Simulation summary

According to r²SCAN+rVV10, RuB2 (110) [Pmmn] on top of CdF2 (111) [Fm-3m] (remark: this method failed a lab check: work of separation) has a work of separation of 1.13 J/m².
At the HSE06 with r²SCAN's spin-orbit shift level, 1L-BiTeCl/1L-PtSe2 shows a calculated lower sheet's gap of 1.74 eV and a calculated upper sheet's gap of 1.54 eV.
According to r²SCAN+rVV10, Pd4Se (001) [P-421c] on top of NiSi (001) [Pnma] has a work of separation of 4.33 J/m², a shortest distance across of 2.31 Å and a contact potential of 0.208 eV.
According to r²SCAN+rVV10 with HSE06 band edges, a FeCo (110) [Pm-3m]/SrHCl (001) [P4/nmm] Schottky contact (remark: this method failed a lab check: a barrier's change between two metals on one substrate) has an electron barrier of 2.09 eV and a hole barrier of 2.95 eV.